DFT results

Task: estimate the GGA-PBEsol result for neutral V_Mo (next to 10 Mo and 4 Ta) in Ta2Mo5 [R-3m, #166] (supercell of 28 atoms).
Answer: average DOS within approximately ±0.4 eV of the Fermi level 0.610 states/eV per atom

Task: estimate the HSE06 result for a vanadium substitutional on tin in BeAg2SnS4 [I-4, #82] (sublattice concentration 1/4) (remark: doubtful).
Answer: computed largest E_g near the Fermi energy 1.318 eV

Task: estimate the GGA-PBEsol result for Ag4Cu3Ni2 [C2/m, #12].
Answer: computed band-gap energy 0.0 eV

Q: What does r²SCAN give for KNaMg2P2 [P4mm, #99]?
A: The lattice constant a is 4.383 Å and the cell length c is 7.275 Å.

Task: estimate the HSE06 result for the HfTa2Mn3 (110) surface [P4/mmm, #123] (film thickness 4.3 Å).
Answer: computed band-gap energy 0.0 eV

Task: estimate the SCAN+rVV10 result for neutral V_Al in LaAlTa2O8 [Cm, #8] (48-atom supercell, referenced to the pure elements) (remark: doubtful: it includes the strain energy of another functional's geometry).
Answer: formation enthalpy 10.0 eV

Q: What does r2SCAN+rVV10 give for the rock salt SnAs (110) surface [Fm-3m, #225] (film thickness 8.1 Å)?
A: The work function φ is 5.0 eV.

Task: estimate the r²SCAN result for neutral Vac_Rh (site 3 of 3) in V3Rh5 [Amm2, #38] (supercell of 32 atoms).
Answer: average DOS within approximately ±0.4 eV of the Fermi level 1.013 states/eV per atom

Task: estimate the r²SCAN result for the MgPd2As (001) surface [Cmcm, #63] (film thickness 14.4 Å).
Answer: avg. NN distance r_NN 2.553 Å, slab thickness between the outermost nuclei 13.36 Å and shortest interatomic distance 2.432 Å

Task: estimate the MEAM (force field) result for Pd3Cu7 [C2/m, #12] (remark: without LO-TO splitting).
Answer: maximum zone-center phonon frequency (no LO-TO splitting) 213 cm⁻¹

Task: estimate the GFN1-xTB (tight binding) result for TaW3S5Se3 [Pm, #6].
Answer: average DOS within approximately ±0.4 eV of the Fermi level 0.338 states/eV per atom

Q: What does r2SCAN+SOC give for the Ru2GeSi (110) surface [Fm-3m, #225] (film thickness 6.3 Å)?
A: The work function φ is 4.8 eV.

Task: estimate the r²SCAN result for the Ta5Rh4Pd (101) surface [P4/mmm, #123] (film thickness 11.2 Å).
Answer: work function φ 4.1 eV

Task: estimate the GGA-PBEsol result for the Cs2TaBr2I4 (110) surface [C2/m, #12] (film thickness 6.4 Å).
Answer: average DOS within approximately ±0.2 eV of the Fermi level 1.123 states/eV per atom

Task: estimate the SOGGA11 result for Ti3NiS6 [P-31c].
Answer: average DOS within approximately ±0.4 eV of the Fermi level 0.483 states/eV per atom

Q: What does HSE06 give for MoRu2Co [Pmm2, #25]?
A: The average DOS within approximately ±0.4 eV of the Fermi level is 0.552 states/eV per atom.